A Zn-for-Si substitution in β-carborundum (3C polytype, charge 0, spin 1, about C3v symmetry, nucleus: Si with 4 C at 1.87 to 1.90 Å, 1.87 Å from the atom with the most spin, mean of 6 alike) was studied in PBEsol on HSE06 geometries (remark: the isotropic part lacks core polarization), where its isotropic hyperfine interaction with the ²⁹Si nucleus equals 5.55 MHz and its anisotropic HF interaction constant b for ²⁹Si (defined by A∥ = a + 2b) equals -0.71 MHz.